Simulation summary

- CdZn3O4 (space group Pm), +1.5% biaxial strain in the (001) plane: PET-MAD-S 1.6 (machine-learned potential) cell volume per atom 12.9 Å3/atom
- SnSiO₄ (space group C2), uniaxial [100] strain of +2%: HSE06@PBE calculated energy band gap 4.65 eV
- Sr₂SnTiO₆ (space group P4/mmm): GGA-PBEsol (remark: doubtful: it includes the strain energy of another functional's geometry) enthalpy of formation -2.75 eV atom⁻¹
- Ba₂MnPAs (space group Cmc2₁): GGA-PBE enthalpy of formation -0.80 eV atom⁻¹